{"compound": "BAs (dopant: Ge, doping density: 10^17.9/cm³, growth: 700 °C at anion share 0.9)", "method": "VASP (PBEsol)", "remark": "in holes, at the solubility limit", "doping limit in cm⁻³ (log10)": 17.85}
{"compound": "GaAs (dopant: Be, doping density: 10^20.3/cm³, growth: 600 °C at anion share 0.7)", "method": "VASP (PBEsol)", "remark": "in holes, at the solubility limit", "doping limit in cm⁻³ (log10)": 20.65}
{"compound": "Si, doped with 10^19.6 cm⁻³ Ga, grown at 900 °C", "method": "VASP (PBEsol with hybrid band edges)", "remark": "in holes, at the solubility limit", "doping limit in cm⁻³ (log10)": 19.47}
{"compound": "WS₂–MoS₂ alloy (10% MoS₂) doped with Nb to 10^20.55 cm⁻³, grown at 1100 °C, anion share 0.85 and a hydrogen partial pressure of 10^−2 bar, with a post-growth anneal at 500 °C", "method": "VASP (PBEsol)", "remark": "hydrogen from H2 or its compound with the anion, whichever gives it the lower chemical potential; in holes, at the solubility limit", "doping limit in cm⁻³ (log10)": 20.95}
{"compound": "CdTe–ZnTe alloy (50% ZnTe) doped with P to 10^20 cm⁻³, grown at 650 °C, anion share 0 and a hydrogen partial pressure of 10^−1 bar, with a post-growth anneal at 400 °C", "method": "VASP (PBEsol)", "remark": "in holes, at the solubility limit", "doping limit in cm⁻³ (log10)": 19.61}
{"compound": "4H-SiC crystal grown at 1425 °C (anion share 0.8) with Al incorporated at 10^17 cm⁻³", "method": "VASP (PBEsol with hybrid band edges)", "remark": "in holes, at the solubility limit", "doping limit in cm⁻³ (log10)": 16.63}
{"compound": "SnSe (dopant: Na, doping density: 10^18.9/cm³, growth: 550 °C at anion share 1)", "method": "Our DFT code (r2SCAN)", "remark": "in holes, at the solubility limit", "doping limit in cm⁻³ (log10)": 20.47}
{"compound": "GaAs-based alloy (GaP fraction: 25%, dopant: Mg, doping level: 10^19.25/cm³, growth temp.: 725 °C, anion share: 0.7)", "method": "VASP (PBEsol with hybrid band edges)", "remark": "in holes, at the solubility limit", "doping limit in cm⁻³ (log10)": 18.18}
{"compound": "crystal of GaSb with zinc doping of 10^16.1 per cm³, thermally annealed at 400 °C following 700 °C growth at anion share 0.75 under hydrogen at 10^−1 bar", "method": "VASP (PBEsol)", "remark": "in holes, at the solubility limit", "doping limit in cm⁻³ (log10)": 20.75}
{"compound": "SnSe with 30% SnS, doped with 10^19.83 cm⁻³ Na, grown at 700 °C with anion share 1", "method": "VASP (PBEsol with hybrid band edges)", "remark": "in holes, at the solubility limit", "doping limit in cm⁻³ (log10)": 20.47}
{"compound": "cubic BN crystal with 10^19.2 beryllium atoms per cubic centimeter, grown at 1400 °C and anion share 1 in a hydrogen ambient of 10^−3.5 bar and subsequently heat-treated at 575 °C", "method": "VASP (PBEsol)", "remark": "hydrogen from H2 or its compound with the anion, whichever gives it the lower chemical potential; in holes, at the solubility limit", "doping limit in cm⁻³ (log10)": 18.89}
{"compound": "InSe with 20% GaSe, doped with 10^15 cm⁻³ Cd, grown at 325 °C with anion share 1", "method": "VASP (PBEsol with hybrid band edges)", "remark": "in holes, at the solubility limit", "doping limit in cm⁻³ (log10)": 14.85}
{"compound": "Cu₂O (dopant: N, doping density: 10^15/cm³, growth: 650 °C at anion share 0)", "method": "Our DFT code (r2SCAN)", "remark": "in holes, at the solubility limit", "doping limit in cm⁻³ (log10)": 19.27}
{"compound": "ZnTe with 10% CdTe, doped with 10^17.05 cm⁻³ P, grown at 1000 °C with anion share 0 and 10^0 bar of hydrogen, annealed at 400 °C", "method": "Our DFT code (r2SCAN)", "remark": "in holes, at the solubility limit", "doping limit in cm⁻³ (log10)": 20.31}
{"compound": "germanium with gallium and antimony concentrations of 10^19.92 and 10^16 cm⁻³ respectively, grown at 900 °C under a hydrogen partial pressure of 10^−1 bar and post-annealed at 300 °C", "method": "VASP (PBEsol with hybrid band edges)", "remark": "in holes, at the solubility limit", "doping limit in cm⁻³ (log10)": 20.67}
{"compound": "GaSe (dopant: Zn, doping density: 10^19/cm³, growth: 900 °C at anion share 1)", "method": "VASP (PBEsol with hybrid band edges)", "remark": "in holes, at the solubility limit", "doping limit in cm⁻³ (log10)": 15.69}
{"compound": "SnS (dopant: Ag, doping density: 10^20.3/cm³, growth: 700 °C at anion share 1)", "method": "VASP (PBEsol with hybrid band edges)", "remark": "in holes, at the solubility limit", "doping limit in cm⁻³ (log10)": 20.00}
{"compound": "CuScO₂ doped to 10^20.7 cm⁻³ with magnesium and grown in a hydrogen ambient (10^0 bar, 1100 °C, anion share 0.5, copper share 1)", "method": "VASP (PBEsol with hybrid band edges)", "remark": "hydrogen from H2 or its compound with the anion, whichever gives it the lower chemical potential; in holes, at the solubility limit", "doping limit in cm⁻³ (log10)": 19.32}
{"compound": "zinc-doped GaSe (10^17.6 cm⁻³) codoped with tin (10^18.7 cm⁻³) and grown at T = 350 °C with anion share 0.75", "method": "Our DFT code (r2SCAN)", "remark": "in holes, at the solubility limit", "doping limit in cm⁻³ (log10)": 15.97}
{"compound": "ZnSe-based alloy (ZnTe fraction: 11%, dopant: As, doping level: 10^17/cm³, growth temp.: 800 °C, anion share: 0.5)", "method": "VASP (PBEsol with hybrid band edges)", "remark": "in holes, at the solubility limit", "doping limit in cm⁻³ (log10)": 12.35}
{"compound": "GaAs–GaP alloy (30% GaP) doped with Mg to 10^19.24 cm⁻³, grown at 1000 °C, anion share 0.8 and a hydrogen partial pressure of 10^−2 bar, with a post-growth anneal at 500 °C", "method": "HSE (33% exact exchange) defect energies in mass action", "remark": "in holes, at the solubility limit", "doping limit in cm⁻³ (log10)": 19.16}
{"compound": "GaAs (dopant: Hg, doping density: 10^20.1/cm³, growth: 550 °C at anion share 0.42)", "method": "VASP (PBEsol)", "remark": "in holes, at the solubility limit", "doping limit in cm⁻³ (log10)": 17.00}
{"compound": "ZnSe (dopant: N, doping density: 10^15.87/cm³, growth: 1000 °C at anion share 1)", "method": "VASP (PBEsol with hybrid band edges)", "remark": "in holes, at the solubility limit", "doping limit in cm⁻³ (log10)": 15.56}
{"compound": "WSe₂ (dopant: As, doping density: 10^19.85/cm³, growth: 600 °C at anion share 0.15)", "method": "Our DFT code (r2SCAN)", "remark": "in holes, at the solubility limit", "doping limit in cm⁻³ (log10)": 18.83}
{"compound": "B-doped Si (10^16.7 cm⁻³) grown at 1100 °C", "method": "VASP (PBEsol with hybrid band edges)", "remark": "in holes, at the solubility limit", "doping limit in cm⁻³ (log10)": 19.78}
{"compound": "CdTe, doped with 10^16.8 cm⁻³ P, grown at 410 °C with anion share 0.42", "method": "VASP (PBEsol with hybrid band edges)", "remark": "in holes, at the solubility limit", "doping limit in cm⁻³ (log10)": 15.90}
{"compound": "ZnTe (dopant: As, doping density: 10^17.5/cm³, growth: 320 °C at anion share 0)", "method": "VASP (PBEsol with hybrid band edges)", "remark": "in holes, at the solubility limit", "doping limit in cm⁻³ (log10)": 17.12}
{"compound": "ZnTe-based alloy (MgTe fraction: 32%, dopant: Na, doping level: 10^17.3/cm³, growth temp.: 600 °C, anion share: 1)", "method": "VASP (PBEsol)", "remark": "in holes, at the solubility limit", "doping limit in cm⁻³ (log10)": 18.04}
{"compound": "MoS₂-based alloy (WS₂ fraction: 15%, dopant: P, doping level: 10^19.7/cm³, growth temp.: 650 °C, anion share: 0.7)", "method": "Our DFT code (r2SCAN)", "remark": "in holes, at the solubility limit", "doping limit in cm⁻³ (log10)": 17.08}
{"compound": "CdTe-based alloy (CdSe fraction: 35%, dopant: P, doping level: 10^18.5/cm³, growth temp.: 1000 °C, anion share: 0.3)", "method": "VASP (PBEsol with hybrid band edges)", "remark": "in holes, at the solubility limit", "doping limit in cm⁻³ (log10)": 16.13}
{"compound": "ZnTe (dopant: As, doping density: 10^18.2/cm³, growth: 690 °C at anion share 0.2)", "method": "VASP (PBEsol with hybrid band edges)", "remark": "in holes, at the solubility limit", "doping limit in cm⁻³ (log10)": 18.82}
{"compound": "solid solution of 10% Ge in Si grown at 575 °C and containing 10^18.1 Ga dopant atoms per cm³", "method": "VASP (PBEsol with hybrid band edges)", "remark": "in holes, at the solubility limit", "doping limit in cm⁻³ (log10)": 18.55}